Calculated properties

a CuInP2S6-type monolayer of CuYP2Se6, relaxed from a polar start, dipole pointing up / r2SCAN (remark: the same calculation in r2SCAN+rVV10 missed its lab check; another form is lower than the polar one) / signed offset of the mobile cation above the layer's midplane: 1.243 Å